First-principles data

Calculations on ruthenium incorporated on the carbon sublattice in tungsten hemicarbide (P-31m) (lowest-energy inequivalent site, rich limits bounded by the elemental phases or spontaneous vacancy formation, competing compounds not considered) with DFT-r2SCAN (remark: not checked against measurements) yield a dissolution energy of Ru from bulk Ru (W-rich) of 4.36 eV and a dissolution energy of Ru from bulk Ru (C-rich) of 4.44 eV.